First-principles data

r²SCAN run on stannite Cu₂MnSnSe₄, (001) in-plane biaxial strain of +2% finished: net magnetic moment μ = 0.6 Bohr magnetons per atom